Computed values

With SevenNet-l3i5 (machine-learned potential), we obtain for ordered W0.25Mo0.75P1.5Sb0.5 in Cm, no. 8 a heat of formation of -0.4 eV/atom. Calculations on K2Au2ZrTe4 in C222 with r²SCAN yield a heat of formation of -0.8 eV/atom. With rev-vdW-DF2, we obtain for Ni2Se3 in Cmcm, no. 63 a heat of formation of -0.2 eV/atom. Calculations on WSn2S5Se in Cm, no. 8 with rev-vdW-DF2 yield a heat of formation of -0.5 eV/atom. Calculations on Mg6S3Se2Te in R3m, no. 160 with r²SCAN yield a heat of formation of -1.5 eV/atom. With TM, we obtain for ordered In0.5Al0.5Te in I4/mcm, no. 140 (initial symmetry I4/mcm) (remark: doubtful: it includes the strain energy of another functional's geometry) a heat of formation of -0.3 eV/atom. Calculations on PdAu4 in Immm with HSE06 yield a heat of formation of -0.1 eV/atom. With HSE06, we obtain for LuGa3C3 in Cc (remark: doubtful: it includes the strain energy of another functional's geometry) a heat of formation of 0.3 eV/atom. Calculations on ZrTi2S in Cmcm, no. 63 with vdW-DF-cx yield a heat of formation of -1.1 eV/atom. Calculations on Ga2Al5Sb7 in R3m, no. 160 with revTPSS (remark: doubtful: it includes the strain energy of another functional's geometry) yield a heat of formation of -0.1 eV/atom. With N12, we obtain for MoB4 in Immm, no. 71 a heat of formation of -0.3 eV/atom. With PBEsol, we obtain for Cr8Al in I4/mmm, no. 139 a heat of formation of 0.0 eV/atom. Calculations on Fe5Pt4Ni in Pmmm, no. 47 with AM05 (remark: doubtful: it includes the strain energy of another functional's geometry) yield a heat of formation of -0.2 eV/atom. Calculations on Ag3NbO4 in I-42m, no. 121 with MACE-MPA-0+D3(BJ) (machine-learned potential) yield a heat of formation of -1.1 eV/atom. With vdW-DF-C09, we obtain for Ti5MoRu4 in P4/mmm, no. 123 (remark: doubtful: it includes the strain energy of another functional's geometry) a heat of formation of -0.6 eV/atom. With LDA, we obtain for Sc2InSe in P63/mmc, no. 194 a heat of formation of -1.1 eV/atom. With LDA, we obtain for KNaTa2O6 in Amm2 (remark: doubtful: it includes the strain energy of another functional's geometry) a heat of formation of -3.0 eV/atom. With PET-OMat-S (machine-learned potential), we obtain for YCr2Ge2 in I4/mmm, no. 139 a heat of formation of -0.3 eV/atom. Calculations on ordered Hg0.5Cd0.5S0.75Te0.25 in P4mm, no. 99 with r²SCAN yield a heat of formation of -0.3 eV/atom. Calculations on Cr2Ru3Sn in P4/mmm, no. 123 with optB88-vdW (remark: doubtful: it includes the strain energy of another functional's geometry) yield a heat of formation of 0.2 eV/atom. Calculations on Zr2WTi2C5 in R3m, no. 160 with AM05 (remark: doubtful: it includes the strain energy of another functional's geometry) yield a heat of formation of -0.7 eV/atom. With HSE06+D3(BJ), we obtain for ZnSe in P63/mmc, no. 194 (remark: doubtful: it includes the strain energy of another functional's geometry) a heat of formation of -0.6 eV/atom. Measurements on ZnSe (F-43m) find a formation enthalpy of -163 kJ/mol, or -0.8447 eV/atom (298 K). With LDA, we obtain for Ag6CdGa in P4/mmm a heat of formation of 0.0 eV/atom. Calculations on Zr5B4 in R-3m, no. 166 with r²SCAN yield a heat of formation of -0.4 eV/atom. With rev-vdW-DF2, we obtain for ZrTiWTe6 in P-31c, no. 163 a heat of formation of -0.5 eV/atom. With rSCAN, we obtain for Y4IrSe3 in Cmmm, no. 65 (remark: doubtful: it includes the strain energy of another functional's geometry) a heat of formation of -1.8 eV/atom. With r²SCAN, we obtain for CrAu5 in Pm, no. 6 (remark: doubtful: it includes the strain energy of another functional's geometry) a heat of formation of 0.0 eV/atom. Calculations on TiMo2S3Se3 in Cm with r²SCAN+D3(BJ) yield a heat of formation of -1.0 eV/atom. Calculations on ZrVNi2Ge4 in P4mm, no. 99 with r²SCAN yield a heat of formation of -0.4 eV/atom. Calculations on Tl8Al in I4/mmm, no. 139 with PET-OMat-S (machine-learned potential) yield a heat of formation of 0.1 eV/atom. Calculations on Be2AsN3 in Cmc21, no. 36 with PET-OMat-S (machine-learned potential) yield a heat of formation of -0.6 eV/atom. With HSE06, we obtain for ordered Ag2ZnSi0.5Ge0.5Se2Te2 in C2, no. 5 a heat of formation of -0.4 eV/atom.